Formula; Space group; Method; Average volume per atom [A^3/atom]
Y6FePd2; P2_1/c; r2SCAN; 26.3
Rh8Ir2Pt; C2/m; r2SCAN; 13.9
Rb3K4O2I3; Immm; r2SCAN+rVV10; 34.0
SrAg6Ge2; P4/mmm; r2SCAN; 19.7
NaBe2InF8; C2/m; r2SCAN; 12.9
Y6Sb3AsSe2; C2/m; r2SCAN+rVV10; 26.7
HfRh5P; P4/mmm; r2SCAN; 14.6
Ag3OF2; C2/m; r2SCAN; 14.1